H interstitial near the HfO₂/GaAs(110) interface, 1.9 Å into the GaAs from interface 2, the lower (110) face of GaAs against HfO2, bonded to 1 As + 1 Ga at charge +1, bonded to 1 Ga at charge -1; HSE06 (remark: one site in one model; includes a wider rearrangement of the stack; not converged with the cell's size; its depth differs with its charge; this method missed its lab check); trap energy E_T − E_V for the +1/-1 transition, with respect to the GaAs valence band 0.52 eV; E_c − E(+1/-1), GaAs 0.73 eV; (+1/-1) charge transition level above the a-HfO₂ VBM 3.65 eV; E_C − E_t (+1/-1, a-HfO₂) 1.91 eV
Ga dangling bond (backed by two As and one O) with Ge in place of the Ga near the interface of Al2O3 on Ga-terminated GaAs(001), 0.7 Å into the GaAs from interface 1, the upper cation-terminated (001) face of GaAs against Al2O3; TASK (remark: one site in one model; one charge is only metastable; the same calculation in HSE06 missed its lab check); trap energy E_T − E_V for the +2/+1 transition, with respect to the GaAs valence band -0.49 eV; trap energy E_T − E_V for the +1/0 transition, with respect to the GaAs valence band -0.10 eV
near-interface interstitial H atom in the pseudomorphic Al₀.₂₅Ga₀.₇₅As-on-GaAs(001) stack, 7.0 Å into the GaAs from interface 2, bonded to 1 As + 1 Ga at charge +1, bonded to 1 Ga at charge -1; TASK (remark: one site in one model; a metastable level in HSE06; its depth differs with its charge; the same calculation in HSE06 missed its lab check); trap energy E_T − E_V for the 0/-1 transition, with respect to the GaAs valence band 0.34 eV